Se vacancy with added F near the interface of amorphous HfO2 on monolayer WSe2, z = 1.6 Å into the WSe₂ monolayer, with z = 0 at interface 1 | r2SCAN+rVV10 (remark: one site in one model; shallow levels aren't counted; includes a wider rearrangement of the stack; its depth differs with its charge) | stable charge q (EF at the ML WSe₂ VBM) 1 e | charge state with the lowest formation energy for EF at the CBM of ML WSe₂ -1 e